With DFT (r2SCAN), we obtain for ordered Hg0.25Mg0.75S0.875Se0.125 in P3m1, No. 156 (in the unit cell of Hg2Cd6S7Se) a hole eff. mass (directional harmonic avg.) of 0.535 m_e.
With r²SCAN+D3(BJ)-ATM, we obtain for C7H3ClN2O2 in P-1, No. 2 (remark: doubtful) a hole eff. mass (directional harmonic avg.) of 3.464 m_e.
Calculations on C18H16N2O4 in P-1, No. 2 (ε_biax = -2% in the (100) plane) with DFT (r2SCAN) (remark: doubtful) yield a hole eff. mass (directional harmonic avg.) of 4.878 m_e.
With r²SCAN+rVV10, we obtain for BaLi4P2 in R-3m a hole eff. mass (directional harmonic avg.) of 0.521 m_e.
With DFT (r2SCAN), we obtain for ordered Mg0.5Hg0.25Zn0.25S in Cm, No. 8 a hole eff. mass (directional harmonic avg.) of 0.444 m_e.
Calculations on K3Rb3H4F2 in C2 with DFT (LDA) yield a hole eff. mass (directional harmonic avg.) of 1.302 m_e.
With DFT (r2SCAN), we obtain for Ba3ZrTi2O9 in Pmm2, No. 25 (remark: doubtful) a hole eff. mass (directional harmonic avg.) of 1.350 m_e.
With DFT (PBEsol), we obtain for Te2SeSO8 in Cm (remark: doubtful) a hole eff. mass (directional harmonic avg.) of 2.692 m_e.
With DFT (LDA), we obtain for SrSc2HfO6 in R-3 a hole eff. mass (directional harmonic avg.) of 2.742 m_e.
Calculations on CaPbMo2O8 in I-4, No. 82 with BEEF-vdW yield a hole eff. mass (directional harmonic avg.) of 2.472 m_e and a median ħω of optical transitions of 6.720 eV.
With SCAN, we obtain for Be3HgS4 in P-43m, No. 215 (in the unit cell of Be3HgSe4) a hole eff. mass (directional harmonic avg.) of 0.485 m_e.
With DFT (r2SCAN), we obtain for ordered Zn0.8Hg0.2Se0.2Te0.8 in P1, No. 1 (ε_biax = +1.6% in the (001) plane) a hole eff. mass (directional harmonic avg.) of 0.190 m_e, an energy relative to the unstrained structure of 3.399 meV atom⁻¹ and an average in-plane stress (tensile positive) of 1.220 GPa.